At the HSE level, a Si vacancy near the interface of Si2N2O on Si(001) (3.5 Å into the Si from interface 1, at a site bonded to 4 Si) (remark: one site in one model; a nearby site is lower; a lower state of another sort isn't counted; a broken-symmetry spin state; this method missed its lab check) shows a transition level above valence band of amorphous Si2N2O (-1/-2) of 2.59 eV and a transition level below conduction band of amorphous Si2N2O (-1/-2) of 2.41 eV.